Formula, Space group, System, Method, Result
Ru4Co5Ir3, C2, -, DFT-r2SCAN, density 14.33 g/cm³; average nearest-neighbor distance 2.547 Å; cell length a 8.635 Å; unit-cell edge length b 7.764 Å; c-axis length 4.486 Å; conventional unit cell angle β 100.6 °
ZnO (001) surface, Pnma, 5.2 Å film, r²SCAN+D3(BJ), surface formation energy 0.70 J m⁻²